DFT results

According to HSE06-D3(BJ)//r2SCAN+rVV10, the etch step (*O)SiF3 + CF2(g) → SiF3-CF2-*O (CF2 inserting into the Si-O back bond; once the site has reacted with 2 HF) on (101)-oriented SiO2 in the alpha-cristobalite phase with 4.9 surface F atoms per nm² (supercell cross-section 1.63 nm²) (remark: r2SCAN+rVV10 missed its lab check on barriers) has a forward barrier from the adsorbed state of 0.96 eV, a TS energy relative to isolated reactants of 0.52 eV and an E_a,rev of 1.48 eV.